Computed values

Q: What does r²SCAN give for Y₂TaPt₄Si₃ (P-4m2)?
A: The average Bader volume of Y is 14.8 Å^3, the average Bader volume of Ta is 14.4 Å^3, the average Bader volume of Pt is 24.0 Å^3 and the average Bader volume of Si is 13.0 Å^3.

Q: What does r²SCAN give for Hf2ZnAl5 (Pbam)?
A: The average Bader volume of Hf is 16.6 Å^3, the average Bader volume of Zn is 17.5 Å^3 and the average Bader volume of Al is 16.3 Å^3.